DFT results

CuLiO$_2$ [P3m1, trigonal] by DFT (r2SCAN) → formation energy from the elements -1.24 eV atom⁻¹
Ti$_3$Mn$_2$Ba$_4$As$_2$O$_9$ [I4mm, tetragonal] by r2SCAN+rVV10 → maximum local magnetic moment 3.74 μ_B, spontaneous magnetization 0.00 T, unsigned degree of spin polarisation at E$_F$ 0.0 %, lowest energy among non-FM spin configurations, referenced to FM -485 meV per magnetic atom
SnHgSr [P6$_3$mc, hexagonal] by DFT (PBE) → total magnetic moment per atom 0.00 μB per atom
MoNaRbO$_4$ [P2$_1$, monoclinic] by DFT (r2SCAN) → shear modulus 12 GPa, elastic modulus (E) 32 GPa